We ran hybrid DFT (HSE06) on oxygen vacancy with 2 incorporated hydrogen atoms near the interface of amorphous SiO2 on amorphous InGaZnO4 (5.6 angstroms inside the SiO2 (amorphous) from interface 2) (remark: one site in one model; the passivant doesn't stay bonded at the defect; includes a wider rearrangement of the stack; an unsure charge correction; its depth differs with its charge; not checked against measurements) and found that its binding energy of 2 H relative to free atoms (positive = bound), with the Fermi level at the valence band maximum of amorphous InGaZnO4 is 11.02 eV, its total energy gain from adding 2 free H atoms, with the Fermi level in the middle of the gap of amorphous InGaZnO4 is 8.40 eV and its binding energy of 2 H relative to free atoms (positive = bound), with the Fermi level at the conduction band minimum of amorphous InGaZnO4 is 5.14 eV. When a Si vacancy with added 2 H near the interface of nitrided SiO2 on 4H-SiC(11-20) (interface 1, 2.2 Å inside the 4H-SiC) is calculated with DFT (r2SCAN) (remark: one site in one model; a broken-symmetry spin state; not checked against measurements), the E_bind(2 H) referenced to free atoms, positive for binding, q = -1 for both initial and final states is 8.53 eV.